Crystal & Space group & Case & Functional & Remark & Result \\
\hline
Sr2MgPd4Si3 & P-4m2 & Pb substituting for Si (4-fold site), 1 in 12 & rev-vdW-DF2 & doubtful: it includes the strain energy of another functional's geometry & substitution energy 0.3 eV \\
Mg3Gd2Ni2 & #65 & (110) surface, 7.6 Å slab & HSE06 & - & DOS within ~0.2 eV of EF 0.480 states/eV per atom; spin polarization around the Fermi energy 22.86 %; max. atomic spin moment ms 7.214 μ_B \\
V6CrOs4Ru & #44 & - & HSE06 & - & volume 13 Å^3/atom \\
ScAlN2 & #25 & neutral N vacancy (site 6 of 6), periodic cell with 48 atoms & HSE06 & doubtful & net spin magnetic moment per cell 0.000 μ_B; max. atomic spin moment ms 0.000 μ_B \\
LaRhPdSbAs & P4/nmm & (100) surface, 17.9 Å film & r2SCAN & - & average nearest-neighbor distance 2.673 Å; slab thickness between the outermost nuclei 16.26 Å; minimum interatomic distance 2.372 Å \\
Li5CuO4 & #2 & - & SevenNet-0 (machine-learned potential) & - & bulk elastic modulus 60 GPa \\
CdSn2I6 & C2/m & sheet, 2 layers & TASK & - & E_vac − E_VBM 6.0 eV \\
Ca2Au2Cu & Immm & - & AM05 & doubtful: it relaxed to a cell whose proportions differ from the given one's by over 8% & lowest Γ-point phonon frequency excluding acoustic modes (imaginary reported as negative) 65.78 1/cm \\
MgCu2V2O8 & #12 & Cl incorporated on the O sublattice (next to 2 Cu and 1 V), 1/16 substitution & PBEsol & not the ground state & substitution energy 1.4 eV \\
Ru2ZnAl3 & P4/mmm & (101) surface, 11.7 Å film & r2SCAN & - & E_vac − EF 3.9 eV \\
V4Fe5Ga & #123 & (110) surface, 8.0 Å slab & r2SCAN & doubtful & magnetic moment 0.4 μB/atom \\
Zr3IrGa5 & #157 & - & HISS & - & DOS within ~0.4 eV of EF 0.306 states/eV per atom \\